DFT results

compound, case, method, remark, "dopant or impurity segregation energy, bulk W substitutional site as zero (negative if trapped) [eV]"
molybdenum at the Σ5 (310)[001] symmetric tilt grain boundary in bcc tungsten, "solute swapped for a W atom 2.1 Å from the plane of the boundary, one per 0.79 nm² of boundary area", r2SCAN, this method missed its lab check, -0.04